According to kinetic Monte Carlo on PET-MAD (a learned potential), the oxygen adlayer formed by exposing Ru(0001) to 10 langmuirs of O2 at 300 K has a surface coverage of O atoms of 0.76 ML.

According to kinetic Monte Carlo on BEEF-vdW (VASP), the monolayer Pd/Au(111) surface with oxygen adsorbed from 3 L of O2 at 200 K has a surface coverage of O atoms of 0.056 ML.